Calculated properties

crystal, space group, functional, Re(ε) at 633 nm, Im(ε) at 633 nm
Sr3Al4Si2, C2/m, r2SCAN meta-GGA, 11, 14
NbVW2, F-43m, r2SCAN meta-GGA, 1.8, 24
RuIr, Pmmn, r2SCAN meta-GGA, 1.6, 40
KBaAg2Te4, I4mm, r²SCAN+rVV10, 1.6, 0.80